Calculated properties

crystal & system & method & remark & result \\
\hline
Ge(100)-(2×1), with one OH and one H on each dimer, and every OH on the same side of the row & etch step (*Ge)2(*GeH)Ge(OH) + H2O(g) → (*Ge)2Ge(OH)2 + *GeH2 (H2O breaking the Ge-Ge dimer bond), at the Ge that starts bonded to O at 1.80, Ge at 2.44, Ge at 2.45 and Ge at 2.51 Å, whose 2.51 Å bond breaks, 1.28 nm² cell & HSE06-D3(BJ)//r²SCAN+rVV10 with a ωB97M-V cluster correction & not checked against measurements & adsorption energy E$_{ads}$ before reaction (negative = exothermic) -0.62 eV; product energy relative to the separated reactants -0.20 eV \\
low-cristobalite SiO$_{2}$(101) carrying 4.9 single (Q³) SiOH groups per 100 Å² & reaction O-SiH(NMe2)2* + glycol → O-SiH(NMe2)(OCH2CH2OH)* + HNMe2 (co-reactant's ligand exchange; following O-H* + SiH(NMe2)3 → O-SiH(NMe2)2* + HNMe2; the grafted Si is bonded to one O of the surface), 1.63 nm² cell & rev-vdW-DF2//r²SCAN+rVV10 & not checked against measurements & adsorption energy E$_{ads}$ of the reactant (negative = exothermic) -1.01 eV; net energy change from isolated reactants to isolated products -0.51 eV; reaction energy at the best site found, after byproduct desorption and relative to the separated reactants -0.86 eV; ΔE (separated reactants → adsorbed products, before desorption) -1.29 eV; volatile by-product desorption energy 0.79 eV \\
silicon (001)-2x1 passivated with chlorine except at the sites involved & reaction Si3H8(g) → Si3H7* + H* (dissociative adsorption) at the two atoms of one dimer (bare Si and bare Si), 2.36 nm² cell & RPBE//r²SCAN+rVV10 & not checked against measurements & adsorption energy E$_{ads}$ of the reactant (negative = exothermic) 0.18 eV; reaction energy ΔE (separated reactants → product) -1.55 eV \\